Simulation summary

Calculations on BaLaCu2Sb2 [P-3m1] with rSCAN (remark: doubtful: it includes the strain energy of another functional's geometry) yield a ΔHf of -0.86 eV per atom.
Calculations on Li6PO5F [F-43m, #216] with r2SCAN+D4 yield a ΔHf of -2.44 eV per atom.
With DFT-LDA, we obtain for CdAgCu [I4mm] a ΔHf of 0.03 eV per atom.
With WC, we obtain for MoAlB4 [P6/mmm, #191] (remark: doubtful: it includes the strain energy of another functional's geometry) a ΔHf of -0.20 eV per atom.
Calculations on LuSi [Cmcm] with MACE-MPA-0 (machine-learned potential) yield a ΔHf of -0.81 eV per atom.
Calculations on In3Al4As7 [R3m] with PET-OMat-S (machine-learned potential) yield a ΔHf of -0.35 eV per atom.
Calculations on MgNi2Al [P4/mmm] with HSE06 hybrid DFT yield a ΔHf of -0.50 eV per atom.
With r2SCAN+D3(BJ)-ATM, we obtain for InGaSSe2 [Cc, #9] (remark: doubtful: it includes the strain energy of another functional's geometry) a ΔHf of -0.73 eV per atom.
With r2SCAN meta-GGA, we obtain for MgPtPdAl [F-43m, #216] a ΔHf of -0.93 eV per atom.
Calculations on SrSnWO6 [P312, #149] with MS-PBEl yield a ΔHf of -2.15 eV per atom.
With SevenNet-l3i5 (machine-learned potential), we obtain for VPd2Ni [P4/mmm, #123] a ΔHf of -0.06 eV per atom.
Calculations on Pb5CdS6 [C2/m, #12] with PET-OMAD-S (machine-learned potential) yield a ΔHf of -0.54 eV per atom.
Calculations on ordered SnZnSe0.5Te1.5 [R3m, #160] with HSE06 hybrid DFT (remark: doubtful: it includes the strain energy of another functional's geometry) yield a ΔHf of -0.31 eV per atom.
With r2SCAN meta-GGA, we obtain for yttrium(III) selenide [Fddd, #70] a ΔHf of -2.21 eV per atom.
With r2SCAN meta-GGA, we obtain for Hf5GeN8 [R-3m, #166] a ΔHf of -1.45 eV per atom.
With SG4, we obtain for PdPtCl6 [R-3, #148] a ΔHf of -0.33 eV per atom.
With DFT (PBEsol), we obtain for Ga4AlN5 [I-4] a ΔHf of -0.76 eV per atom.
Calculations on SnSi5C4Ge2 [P3m1] with vdW-DF-cx (remark: doubtful: it includes the strain energy of another functional's geometry) yield a ΔHf of 0.32 eV per atom.
With HSE06 hybrid DFT, we obtain for ordered W0.5Mo0.5Pt2 [P4/mmm, #123] a ΔHf of -0.34 eV per atom.
Calculations on ordered Mg0.5Zn0.5Se [R3m, #160] with optPBE-vdW yield a ΔHf of -1.02 eV per atom.
Calculations on SnPb5Te6 [P-31m] with r2SCAN meta-GGA yield a ΔHf of -0.42 eV per atom.
With MACE-MPA-0+D3(BJ) (machine-learned potential), we obtain for PtZr2S3Se3 [P3m1] a ΔHf of -1.13 eV per atom.
Calculations on MgTiPtZn [F-43m] with r2SCAN meta-GGA yield a ΔHf of -0.63 eV per atom.
With r2SCAN meta-GGA, we obtain for CaCdAg4S4 [C2/m] a ΔHf of -0.68 eV per atom.